First-principles data

ClInO₃Sr₂ in P4/nmm by r2SCAN+rVV10 => density 5.15 g/cm³, E_hull (compound itself excluded from the hull) 23 meV per atom, cohesive energy per atom 4.99 eV atom⁻¹
Mg₃Pd₁₃Sb₂ in I4/mmm by r²SCAN => average volume per atom 16.6 Å³/atom
CHf₂S MAX phase (0001) surface by r²SCAN => work function 5.19 eV
Mg₂Ni₂Sn in P4/mbm by r²SCAN => density 5.70 g/cm³, E_hull (compound itself excluded from the hull) 94 meV per atom, cohesive energy per atom 3.34 eV atom⁻¹, density of states at the Fermi level 0.53 per eV per atom
Pt/Ir/Ru(0001) at −1.5% strain, 75 °C, 100 Pa by RPBE => energy change of the most favourable swap with the second atomic layer 0.76 eV, activation barrier for the O + H reaction 0.61 eV, barrier to reaction between OH and H 0.24 eV
InSnF3 in P212121 by r²SCAN => average volume per atom 20.1 Å³/atom
Ti5Nb5Ge6 in P-6, interstitial He by r²SCAN => E_bind (single He interstitial) -1.71 eV, partial atomic volume of a single added He atom 4.3 Å3, M_tot(host cell + one He atom) − M_tot(host cell) 2.43 μ_B
tantalum oxyphosphate in Cmcm, interstitial H (Hᵢ) by the study of a defect (r2SCAN, against HSE06's band edges, with one trapped carrier's self-interaction removed) => ΔH_f of the defect at E_F = E_VBM + E_g/2 in its most favorable growth limit 0.02 eV
BaNi₂P₂ in I4/mmm by GGA-PBE => density 5.67 g/cm³, E_hull (compound itself excluded from the hull) -9 meV per atom, cohesive energy per atom 4.48 eV atom⁻¹, density of states at the Fermi level 0.72 per eV per atom
uncharged OV defect in a (+1.5, +1.5, −1)%-strained 3C-SiC crystal by our DFT code (r2SCAN) => E_ZPL 1.294 eV, spontaneous emission lifetime 28.1 ns, z component of the Stark dipole -1.56 D
CaIrO3-type sodium zinc fluoride by r²SCAN => density 4.28 g/cm³, E_hull (compound itself excluded from the hull) 13 meV per atom, cohesive energy per atom 3.79 eV atom⁻¹
Ga₁₀Lu₅O₂₄Sc in I-4c2 by r²SCAN => ionisation energy of a hydrogen-like donor 29.23 meV, effective Bohr radius of a hydrogenic donor 17.0 Å, static relative permittivity ε_r screening a point charge 14.4
Si: silicon with 1 C, 1 O and 2 Si added, structure af7629 by our DFT code (PBEsol) => E − E_initial -0.72 eV
C₂Tl₂Zr₃ in R-3m by r²SCAN => average volume per atom 17.9 Å³/atom
BaPt3Al4 in P4/mmm by r²SCAN => ΔH_f -0.98 eV atom⁻¹
Au Σ5(310) with B by our DFT code (PBE) => specific grain-boundary energy 0.033 J/m2, work of separation 1.55 J/m2, energy of segregation of the least tightly bound solute -0.638 eV, grain boundary excess length 0.620 Å
SiC with 3×10¹⁶ cm⁻³ P at +0.6% strain by effective-mass theory with HSE06 parameters and dopant level, in ionisation statistics => carrier freeze-out point 136 K
Au₂Ga₂Th in I4/mmm by GGA-PBE => magnetic moment per atom 0.00 μ_B/atom
KLiNb2O6 in R3 by HSE06+D3 => ΔH_f -2.60 eV atom⁻¹
sodium hydride in P6₃/mmc by r²SCAN => ΔH_f -0.25 eV atom⁻¹; vs measured: NaH (rock-salt, Fm-3m): formation enthalpy -13.7 kcal/mol, or -0.297 eV/atom (298 K)
ZrRhZn in Cmcm, (001) surface by r2SCAN+rVV10 => work function 4.20 eV
tetragonal calcium disilicide (213) surface by r²SCAN => surface energy σ 0.71 J/m2
AcC₂Tc₂ in Fddd by r²SCAN => magnetic moment per atom 0.00 μ_B/atom
germanium–silicon with 10% silicon content, grown at 800 °C and doped with gallium to 10^19.25 atoms/cm³ by VASP (PBEsol) (remark: an upper limit) => base-10 logarithm of the compensating charge per cubic centimeter 12